sulvanite-type TaCu₃Se₄ by optB88-vdW → mh* (harmonic average over directions) 0.638 m_0
aluminum molybdenum oxide Al₆MoO₁₂ in R3̄, rhombohedral by DFT-PBEsol (remark: doubtful) → mh* (harmonic average over directions) 0.989 m_0
indium aluminum phosphide InAl₂P₃ in P3m1, trigonal by PBE+D3 → mh* (harmonic average over directions) 0.307 m_0
Sr2MgWO6 in I4/m, -1% uniaxial strain along [001] by DFT-PBE (remark: doubtful) → mh* (harmonic average over directions) 1.830 m_0
Ga2SeS in P-6m2, +2% uniaxial strain along [1-100] by GLLB-SC → mh* (harmonic average over directions) 0.348 m_0
InAl3Sb2As2 in C2 by DFT-PBEsol → mh* (harmonic average over directions) 0.162 m_0
cesium lead selenide Cs₂PbSe₃ in C2/m, monoclinic by WC (remark: doubtful) → mh* (harmonic average over directions) 0.337 m_0
magnesium cadmium oxide Mg₃Cd₅O₈ in Pm, monoclinic by DFT-PBEsol → mh* (harmonic average over directions) 0.458 m_0
Bi₃SbS₃Te₃ in R3m, rhombohedral, uniaxially strained by +2% along [11̄00] by DFT (LDA) (remark: doubtful) → mh* (harmonic average over directions) 0.189 m_0
lead mercury selenide PbHgSe₂, two-dimensional structure by WC → mh* (harmonic average over directions) 0.078 m_0
indium gallium phosphide In₃GaP₄ in Cm, monoclinic, under biaxial strain of +1.5% in the (001) plane, other dimensions fixed by DFT-r2SCAN → mh* (harmonic average over directions) 0.187 m_0
ilmenite-type BiNaO₃ by DFT-PBE (remark: doubtful) → mh* (harmonic average over directions) 4.804 m_0